{"compound": "monoclinic C2H6N4Se2", "space_group": "P21/c", "system": "at 4.5 GPa", "method": "DD-RSH-CAM", "calculated band gap [eV]": 2.48}
{"compound": "rhombohedral Si7Ge2Sn5", "space_group": "R3m", "system": "-1.6% biaxial strain in the (10-10) plane", "method": "HSE06", "calculated band gap [eV]": 0.23}
{"compound": "Hg2ZnSeTe2", "space_group": "P3m1", "system": "at 2 GPa", "method": "vdW-DF", "calculated band gap [eV]": 0.00}
{"compound": "orthorhombic HfSnZnN", "space_group": "Cmcm", "method": "PBEsol", "calculated band gap [eV]": 0.00}